Computed values

Compound; System; Functional; Remark; Result
OSG network (SiCOH) of composition Si27C18O45H54 with 1.5 silicon atoms per CH3 group; reaction Si-CH3 + CH3OH → Si-OCH3 + CH4 of one molecule with one Si-CH3 bond, at one 1.83 Å bond picked for a low transition state, with the attacked Si bonded to 3 O and 1 C, and the leaving C to 3 H and 1 Si at angles of 111°, 111° and 111° to the bond, with the molecule beside it, before it reacts; r2SCAN+rVV10; the glass is a bond-switching model; "Bader charge of the attacked Si 3.16 e; Bader charge of the leaving C -0.78 e; Bader charge of the molecule's O -1.18 e; Bader charge of the transferred H 0.62 e"
hydrogenated amorphous silicon carbonitride (SiCN:H) with 39% H (modelled as Si36N22C28H54); reaction Si-N + H2O → Si-OH + H-N of one molecule with one Si-N bond, at one 1.72 Å bond picked as typical, with the attacked Si bonded to 3 N and 1 C, and the leaving N to 1 H and 2 Si at angles of 118° and 128° to the bond, with the molecule beside it, before it reacts; r2SCAN+rVV10; the glass is a bond-switching model; "Bader charge of the attacked Si 3.05 e; Bader charge of the leaving N -1.97 e; Bader charge of the molecule's O -1.26 e; Bader charge of the transferred H 0.62 e"
non-crystalline SiO2; reaction Si-O + H2O → Si-OH + H-O of one molecule with one Si-O bond, at one 1.65 Å bond picked for a low product, with the attacked Si bonded to 4 O, and the leaving O to 2 Si at an angle of 157° to the bond, at the transition state; r2SCAN+rVV10; a learned potential made the glass; "Bader charge of the attacked Si 3.26 e; Bader charge of the leaving O -1.56 e; Bader charge of the molecule's O -1.44 e; Bader charge of the transferred H 0.69 e"
OH-containing amorphous SiO2 (OH/Si molar ratio 1/6, cell composition Si36O75H6); reaction Si-OH + H2 → Si-H + H2O of one molecule with one Si-OH bond, at one 1.6 Å bond picked for a low product, with the attacked Si bonded to 4 O, and the leaving O to 1 H and 1 Si at an angle of 118° to the bond, with the molecule beside it, before it reacts; r2SCAN+rVV10; the glass is a bond-switching model; "Bader charge of the attacked Si 3.27 e; Bader charge of the leaving O -1.47 e; Bader charge of the molecule's attacking H 0.00 e; Bader charge of the transferred H 0.00 e"
amorphous SiC:H with a hydrogen content of 42 at.% (simulation cell Si40C44H60); reaction Si-Si + H2 → Si-H + H-Si of one molecule with one Si-Si bond, at one 2.4 Å bond picked for a low transition state, with the attacked Si bonded to 3 C and 1 Si, and the leaving Si to 3 C and 1 Si at angles of 96°, 101° and 118° to the bond, in the product; r2SCAN+rVV10; the glass is a bond-switching model; "Bader charge of the attacked Si 2.77 e; Bader charge of the leaving Si 2.70 e; Bader charge of the molecule's attacking H -0.69 e; Bader charge of the transferred H -0.68 e"
Si46N32C26H28 model of a-SiCN:H at 21 at% H; reaction Si-N + HF → Si-F + H-N of one molecule with one Si-N bond, at one 1.77 Å bond picked for a low transition state, with the attacked Si bonded to 1 H and 3 N, and the leaving N to 3 Si at angles of 113° and 116° to the bond, before the molecule comes; r2SCAN+rVV10; the glass is a bond-switching model; "Bader charge of the attacked Si 2.99 e; Bader charge of the leaving N -2.31 e"
silicon-rich a-SiN:H ([H] = 13 at.%, cell composition Si52N56H16); reaction Si-N + NH3 → Si-NH2 + H-N of one molecule with one Si-N bond, at one 1.78 Å bond picked as typical, with the attacked Si bonded to 3 N and 1 Si, and the leaving N to 3 Si at angles of 116° and 122° to the bond, in the product; r2SCAN+rVV10; "the glass is a bond-switching model; the attacked bond doesn't fully break"; "Bader charge of the attacked Si 2.57 e; Bader charge of the leaving N -1.99 e; Bader charge of the molecule's N -1.49 e; Bader charge of the transferred H 0.43 e"
organosilicate glass (SiCOH) with 25% of its bridges as Si-CH2-Si (Si32C16O48H32 model); reaction Si-C + H2O → Si-OH + H-C of one molecule with one Si-C bond, at one 1.84 Å bond picked for a low transition state, with the attacked Si bonded to 2 O and 2 C, and the leaving C to 2 H and 2 Si at angles of 105°, 113° and 122° to the bond, with the molecule beside it, before it reacts; r2SCAN+rVV10; the glass is a bond-switching model; "Bader charge of the attacked Si 3.03 e; Bader charge of the leaving C -1.48 e; Bader charge of the molecule's O -1.25 e; Bader charge of the transferred H 0.63 e"
organosilicate glass (SiCOH) with one methyl group to each Si (modelled as Si22C22O33H66); reaction Si-O + H2O → Si-OH + H-O of one molecule with one Si-O bond, at one 1.65 Å bond picked for a low transition state and for a low product, with the attacked Si bonded to 3 O and 1 C, and the leaving O to 2 Si at an angle of 128° to the bond, with the molecule beside it, before it reacts; r2SCAN+rVV10; the glass is a bond-switching model; "Bader charge of the attacked Si 3.14 e; Bader charge of the leaving O -1.64 e; Bader charge of the molecule's O -1.26 e; Bader charge of the transferred H 0.62 e"
a-SiOₓ (x = 1.75, Si40O70 model); reaction Si-Si + H2O → Si-OH + H-Si of one molecule with one Si-Si bond, at one 2.32 Å bond picked for a low transition state and as typical, with the attacked Si bonded to 3 O and 1 Si, and the leaving Si to 3 O and 1 Si at angles of 103°, 111° and 119° to the bond, with the molecule beside it, before it reacts; r2SCAN+rVV10; the glass is a bond-switching model; "Bader charge of the attacked Si 2.66 e; Bader charge of the leaving Si 2.27 e; Bader charge of the molecule's O -1.26 e; Bader charge of the transferred H 0.64 e"
non-crystalline Si4O5N2; reaction Si-O + HF → Si-F + H-O of one molecule with one Si-O bond, at one 1.62 Å bond picked as typical, with the attacked Si bonded to 4 O, and the leaving O to 2 Si at an angle of 131° to the bond, at the transition state; r2SCAN+rVV10; a learned potential made the glass; "Bader charge of the attacked Si 3.27 e; Bader charge of the leaving O -1.56 e; Bader charge of the molecule's F -0.82 e; Bader charge of the transferred H 0.70 e"
amorphous SiOCN with 11 at.% H (Si40O40N18C10H14 model); reaction Si-C + HF → Si-F + H-C of one molecule with one Si-C bond, at one 1.84 Å bond picked as typical, with the attacked Si bonded to 1 O and 3 C, and the leaving C to 2 H and 2 Si at angles of 105°, 109° and 114° to the bond, at the transition state; r2SCAN+rVV10; the glass is a bond-switching model; "Bader charge of the attacked Si 2.88 e; Bader charge of the leaving C -1.42 e; Bader charge of the molecule's F -0.80 e; Bader charge of the transferred H 0.48 e"
hydrogenated amorphous silicon (a-Si:H) containing 10% hydrogen (H12Si108 supercell); reaction Si-H + H2 → Si-H + H2 of one molecule with one Si-H bond, at one 1.49 Å bond picked for a low transition state, with the attacked Si bonded to 2 H and 2 Si, and the leaving H to 1 Si, at the transition state; r2SCAN+rVV10; "a learned potential made the glass; other bonds change too; the highest of 2 saddles; a higher saddle may lie on the way"; "Bader charge of the attacked Si 0.40 e; Bader charge of the leaving H -0.23 e; Bader charge of the molecule's attacking H -0.64 e; Bader charge of the transferred H 0.10 e"
amorphous hydrogenated silicon nitride (SiN:H) with 20 atomic percent hydrogen (simulation cell Si44N62H26); reaction Si-N + HF → Si-F + H-N of one molecule with one Si-N bond, at one 1.78 Å bond picked for a low transition state, with the attacked Si bonded to 4 N, and the leaving N to 1 H and 2 Si at angles of 112° and 133° to the bond, in the product; r2SCAN+rVV10; "the glass is a bond-switching model; the attacked bond doesn't fully break"; "Bader charge of the attacked Si 3.06 e; Bader charge of the leaving N -1.67 e; Bader charge of the molecule's F -0.88 e; Bader charge of the transferred H 0.46 e"
non-crystalline Al2SiO5; reaction Si-O + H2O → Si-OH + H-O of one molecule with one Si-O bond, at one 1.57 Å bond picked for a low transition state, with the attacked Si bonded to 4 O, and the leaving O to 1 Si and 1 Al at an angle of 147° to the bond, before the molecule comes; r2SCAN+rVV10; a learned potential made the glass; "Bader charge of the attacked Si 3.24 e; Bader charge of the leaving O -1.62 e"
non-crystalline Zn2SiO4; reaction Si-O + HF → Si-F + H-O of one molecule with one Si-O bond, at one 1.64 Å bond picked for a low transition state, with the attacked Si bonded to 4 O, and the leaving O to 1 Si and 2 Zn at angles of 108° and 125° to the bond, with the molecule beside it, before it reacts; r2SCAN+rVV10; "a learned potential made the glass; other bonds change too; the molecule is no longer intact at the start"; "Bader charge of the attacked Si 3.23 e; Bader charge of the leaving O -1.48 e; Bader charge of the molecule's F -0.78 e; Bader charge of the transferred H 0.70 e"
amorphous SiBCN with 8 at.% H (Si28B24N54C8H10 model); reaction Si-C + NH3 → Si-NH2 + H-C of one molecule with one Si-C bond, at one 1.88 Å bond picked as typical, with the attacked Si bonded to 3 N and 1 C, and the leaving C to 1 B and 3 Si at angles of 77°, 99° and 115° to the bond, with the molecule beside it, before it reacts; r2SCAN+rVV10; "the glass is a bond-switching model; other bonds change too"; "Bader charge of the attacked Si 3.05 e; Bader charge of the leaving C -2.65 e; Bader charge of the molecule's N -1.42 e; Bader charge of the transferred H 0.47 e"
H-free a-SiO_xC_y with 9 at.% C (cell composition Si42C10O64); reaction Si-O + H2O → Si-OH + H-O of one molecule with one Si-O bond, at one 1.63 Å bond picked as typical, with the attacked Si bonded to 4 O, and the leaving O to 2 Si at an angle of 134° to the bond, at the transition state; r2SCAN+rVV10; "the glass is a bond-switching model; the attacked bond doesn't fully break"; "Bader charge of the attacked Si 3.25 e; Bader charge of the leaving O -1.55 e; Bader charge of the molecule's O -1.38 e; Bader charge of the transferred H 0.65 e"
fluorosilicate glass (SiOF) with 7% F (modelled as Si36F8O68); reaction Si-F + NH3 → Si-NH2 + HF of one molecule with one Si-F bond, at one 1.58 Å bond picked for a low transition state, with the attacked Si bonded to F at 1.58, O at 1.60, O at 1.61 and O at 1.62 Å, and the leaving F to Si at 1.58 Å, the 1st of 2 such, with the molecule beside it, before it reacts; r2SCAN+rVV10; the glass is a bond-switching model; "Bader charge of the attacked Si 3.27 e; Bader charge of the leaving F -0.86 e; Bader charge of the molecule's N -1.32 e; Bader charge of the transferred H 0.45 e"
a-SiOₓ (x = 1.5, Si44O66 model); reaction Si-Si + NH3 → Si-NH2 + H-Si of one molecule with one Si-Si bond, at one 2.29 Å bond picked as typical, with the attacked Si bonded to 2 O and 2 Si, and the leaving Si to 1 O and 3 Si at angles of 101°, 104° and 110° to the bond, in the product; r2SCAN+rVV10; the glass is a bond-switching model; "Bader charge of the attacked Si 2.20 e; Bader charge of the leaving Si 1.86 e; Bader charge of the molecule's N -1.62 e; Bader charge of the transferred H -0.66 e"
non-crystalline La2Si2O7; reaction Si-O + H2O → Si-OH + H-O of one molecule with one Si-O bond, at one 1.6 Å bond picked as typical, with the attacked Si bonded to 4 O, and the leaving O to 1 Si and 2 La at angles of 124° and 134° to the bond, in the product; r2SCAN+rVV10; "a learned potential made the glass; other bonds change too"; "Bader charge of the attacked Si 3.21 e; Bader charge of the leaving O -1.32 e; Bader charge of the molecule's O -1.53 e; Bader charge of the transferred H 0.62 e"
non-crystalline Na2Si2O5; reaction Si-O + H2O → Si-OH + H-O of one molecule with one Si-O bond, at one 1.56 Å bond picked as typical, with the attacked Si bonded to 4 O, and the leaving O to 1 Si and 3 Na at angles of 112°, 113° and 144° to the bond, before the molecule comes; r2SCAN+rVV10; a learned potential made the glass; "Bader charge of the attacked Si 3.22 e; Bader charge of the leaving O -1.60 e"